Formula; Space group; System; Functional; Remark; Result
gaseous CHCl; -; name: chloromethylene; PBE0-D3(BJ)//ωB97X-D3(BJ); "not checked against measurements; a ground state's spin is unsure"; vertical electron affinity 1.08 eV
reaction 4 RuSi(s) + [RuCl2(CO)3]2(g) → 3 SiO2(s) + 6 Ru(s) + 6 C(s) + SiCl4(g); -; -; RPBE//rev-vdW-DF2; this method missed its lab check, putting depositions too far uphill; "electronic reaction energy -10.57 eV; reaction free energy with each gas at 1 bar (200 °C) -9.18 eV; reaction free energy with each gas at 1 bar (300 °C) -8.91 eV; reaction free energy with each gas at 1 bar (400 °C) -8.63 eV"
the gas-phase reaction SeH(SiH3) → Se + SiH4; -; -; r²SCAN-D4//PBE0-D3(BJ); not checked against measurements; reaction enthalpy at 298 K 257.8 kJ/mol
amorphous SiO2 surface with OH at an areal density of 4.1 nm⁻²; -; "surface O atom (bonded to Si, and to Ga of the adsorbate; level with the adsorbate-free surface's top heavy atom; one of 2 alike) beside the adsorbed product of the step O-H* + O-GaEt2* → (O)2GaEt* + C2H6 (earlier: GaEt3 binds at O-H and loses Et as C2H6), coverage 0.69 per nm²"; r²SCAN ΔSCF on r²SCAN+rVV10 geometries; "its lab check passed, but had no case like this; one small patch, and a learned potential made the glass; the surface is metastable, as it has a lower form; the product may have lower forms"; "core-level O 1s binding energy (from the vacuum level of the adsorbate-free surface, calibrated to one measured line) 537.27 eV; core-level O 1s binding-energy shift (relative to the substrate's own line) -0.93 eV; initial-state part of the O 1s shift (relative to the substrate's own line) -0.69 eV; final-state (screening) part of the O 1s shift (relative to the substrate's own line) -0.24 eV"
reaction hfac* + O* → CF3C(O)CC(CF3)O* + OH* on Rh(111); -; hfac: hexafluoroacetylacetonate; optB88-vdW//rev-vdW-DF2; the same calculation in rev-vdW-DF2 missed its lab check; activation barrier from the separately adsorbed reactants 1.42 eV
gas-phase dissociative electron attachment e⁻ + ZrF2(NMe2)2 → ZrF2(NMe2) + NMe2⁻; -; -; B2GP-PLYP-D3(BJ)//ωB97X-D3(BJ); not checked against measurements; thermochemical threshold energy at 0 K 3.38 eV
gaseous tricarbonyl(methylcyclopentadienyl)manganese (Mn(MeCp)(CO)3); -; "C atom (bonded to H, 2 C and Mn; C-C 1.42 to 1.43 Å, C-Mn 2.14 Å; one of 2 alike), isolated molecule"; r²SCAN ΔSCF on r²SCAN+rVV10 geometries; its lab check passed, but lacked some of these elements; "core-level C 1s binding energy (from the vacuum level, calibrated to one measured line) 290.73 eV; core-level C 1s binding-energy shift (relative to C bonded to 4 H in gaseous CH4) -0.11 eV; initial-state part of the C 1s shift (relative to C bonded to 4 H in gaseous CH4) 1.59 eV; final-state (screening) part of the C 1s shift (relative to C bonded to 4 H in gaseous CH4) -1.70 eV"
Ru (0001), bare; -; "reaction HfCpCl3 → C5H4Cl3Hf* + H* (by C-H scission; HfCpCl3 = trichloro(cyclopentadienyl)hafnium) at a full inhibitor layer of acetylacetone (enol) (bound by Hacac → C5H7O2* + ½ H2; 2.5 per nm²), 1.57 nm² cell, gas at 10 Pa"; transition-state theory on r²SCAN+rVV10; "not checked against measurements; the inhibitors move aside, over an unknown barrier; with estimated vibrations"; "Arrhenius activation energy of the reaction from the adsorbed state (250 °C) 0.24 eV; log10 of the prefactor of the reaction from the adsorbed state in s⁻¹ (250 °C) 12.0; log10 of the rate constant of the reaction from the adsorbed state in s⁻¹ (250 °C) 9.7; log10 of the reverse rate constant in s⁻¹ (250 °C) 2.4; log10 of the reaction probability per collision (250 °C) -1.9"
gaseous MoO2Br2; -; 10 Pa in 100 Pa of N2; unimolecular rate theory on ωB97M-V//PBE0-D3(BJ); this method missed its lab check on main-group rates; "log10 of an upper bound on the total one-step unimolecular decomposition rate in s⁻¹ (100 °C) -29.5; log10 of an upper bound on the total one-step unimolecular decomposition rate in s⁻¹ (200 °C) -20.3; log10 of an upper bound on the total one-step unimolecular decomposition rate in s⁻¹ (300 °C) -14.4; log10 of an upper bound on the total one-step unimolecular decomposition rate in s⁻¹ (400 °C) -10.3; temperature at which an upper bound on the total one-step unimolecular decomposition rate reaches 0.01 s⁻¹ 800 °C"
amorphous Al2O3 surface with OH at an areal density of 7.2 nm⁻²; -; "Cl atom (in Cl3Hf; bonded to Hf; Cl-Hf 2.36 Å) of the adsorbed product of the step O-H* + HfCl4 → O-HfCl3* + HCl, coverage 0.90 per nm²"; r²SCAN ΔSCF on r²SCAN+rVV10 geometries; "its lab check passed, but had no case like this; one small patch, and a learned potential made the glass; the surface is metastable, as it has a lower form; the product may have lower forms"; core-level Cl 2p3/2 binding energy (from the vacuum level of the adsorbate-free surface, calibrated to one measured line) 203.28 eV
GaN; -; H_i-V_Ga, net spin 1 μB at charge -1 and 0 μB at charge -2; DD-r²SCAN + one-dimensional multiphonon theory with HSE06 coupling; "other routes probably dominate; depends on where the coupling is taken; such values missed their lab check badly, and real capture can be far faster"; direct multiphonon capture cross-section at 300 K (electron capture at charge -1) 5.1e-22 cm²
amorphous SiOCN containing 11 atomic percent hydrogen (modeled as Si40O40N18C10H14); -; reaction Si-C + NH3 → Si-NH2 + H-C of one molecule with one Si-C bond, at one 1.98 Å bond picked for a low transition state and for a low product, with the attacked Si bonded to 2 O, 1 N and 1 C, and the leaving C to 2 H and 2 Si at angles of 97°, 109° and 140° to the bond; rev-vdW-DF2 on r²SCAN+rVV10 geometries; "the same calculation in r2SCAN+rVV10 missed its lab check on reaction energies; the glass is a bond-switching model"; reaction energy (from the free gas and the empty glass, negative if favourable) -2.05 eV
first transition state in the aqueous cleavage of the Si-O bond of Si(NHSiH3)(OSiH3)(OH)-OSiH3 (a cluster model of silicon oxynitride) by HF with H3O⁺; -; "3 further explicit waters, etchant at 1 mol/L, its parts already together, associative path; at this point: Si-F forms and H transfer"; B3LYP-D4/C-PCM; -; "Si-O distance (bond to the leaving group) 1.608 Å; magnitude of the imaginary frequency 151 cm-1; Si-F distance (forming bond) 2.495 Å; angle between the forming bond and the bond to the leaving group 80 degrees"
amorphous In-Ga-Zn-O (In:Ga:Zn = 2:2:1); -; O atom (bonded to 2 In, 1 Ga and 1 Zn at 1.90 to 2.36 Å), defect-free, quenched sample 3; HSE06 on r²SCAN geometries; "such values missed their lab check; a learned potential made the glass"; quadrupole coupling C_Q of ¹⁷O -1.79 MHz
monoclinic HfO2; P21/c; V_O-C_O, in the lowest form on its migration path; DFT-r2SCAN; not checked against measurements; "lowest principal value of the elastic dipole (positive if it expands the crystal) (charge 0) 3.3 eV; middle principal value of the elastic dipole (positive if it expands the crystal) (charge 0) 5.1 eV; highest principal value of the elastic dipole (positive if it expands the crystal) (charge 0) 8.8 eV"
isolated neutral Ne–Zr atom pair; -; lowest electronic state found, spin-unrestricted; scalar-relativistic r²SCAN; -; "net number of unpaired spins (2 Å apart) 4; net number of unpaired spins (2.2 Å apart) 4; net number of unpaired spins (2.4 Å apart) 4; net number of unpaired spins (2.6 Å apart) 4; net number of unpaired spins (2.8 Å apart) 4"
phosphosilicate glass with one P to eight Si (modelled as Si32P4O74); -; one CO2 molecule, at one cell's bottleneck, in a ring of 8 Si, 2 P and 10 O atoms, centred 2.21 Å from the nearest atom of the undisturbed glass, closest contact C to O 2.60 Å, at the transition state; r²SCAN+rVV10; the glass is a bond-switching model; "Bader charge of the molecule -0.03 e; longest bond length in the molecule 1.170 Å; largest displacement of an atom of the glass 1.00 Å; strain energy of the glass 0.60 eV"
third TS in the Ta-O bond-breaking reaction between H2PO4⁻(aq) and the Ta2O5 model cluster TaO(OH)2-OTaO(OH)2; -; "3 further explicit waters, etchant at 1 mol/L, a path on which the metal first binds the new group; at this point: Ta-O breaks"; B3LYP-D4/C-PCM; -; "Ta-O distance (bond to the leaving group) 3.288 Å; magnitude of the imaginary frequency 68 cm-1"
vacuum-separated ZrO2 (011) slab containing 3 cation planes and constructed from the antipolar orthorhombic structure (space group Pbca); -; indexed on a 10.1 × 5.3 × 5.1 Å cell, bare; LDA on r²SCAN+rVV10 geometries; not checked against measurements; energy of the crystal that it was cut from relative to the bulk monoclinic (P21/c) phase 26.4 meV per cation
Ru-substituted W(110) (one host atom replaced in the top layer); -; -; rev-vdW-DF2; this method missed its lab check on pure metals; "substitution energy (Ru taken from solid Ru, W returned to solid W) -0.12 eV; segregation energy (from the like site 4.4 Å deep, negative if this site is favored) -0.90 eV"
GaAs; -; H_i-H_i, charge 0; DFT-r2SCAN; "such values missed their lab check; one k-point can split like atoms by about 0.3 eV"; "initial-state As 3d binding-energy shift from the perfect crystal (mean over 4 atoms 2.8 Å from the defect's centre) -0.01 eV; initial-state As 3d binding-energy shift from the perfect crystal (mean over 2 atoms 2.9 Å from the defect's centre) -0.03 eV"
gas-phase dissociative electron attachment e⁻ + SiCl3(NMe2) → SiCl3⁻ + NMe2; -; -; ωB97M-V//ωB97X-D3(BJ); not checked against measurements; thermochemical threshold energy at 0 K 1.19 eV
bixbyite In2O3; Ia-3; vacancy of O next to a vacancy of O, net spin 1 μB at charge +3 and 0 μB at charge +2, in a metastable form at charge +3; DD-r²SCAN; "one charge is never the lowest (negative U); the pair isn't bound at some charges; such values missed their lab check"; "vertical emission energy if radiative (electron capture at charge +3) 1.05 eV; vertical photoionization energy (electron release from charge +2) 2.48 eV"
isolated neutral Ca–Ru atom pair; -; lowest electronic state found, relative to the separate atoms; scalar-relativistic r²SCAN; not checked against measurements; "interaction energy (0.25 Å apart) 9225.4 eV; interaction energy (0.3 Å apart) 6143.1 eV; interaction energy (0.35 Å apart) 4181.0 eV; interaction energy (0.4 Å apart) 2903.2 eV; interaction energy (0.45 Å apart) 2086.2 eV; interaction energy (0.5 Å apart) 1537.6 eV"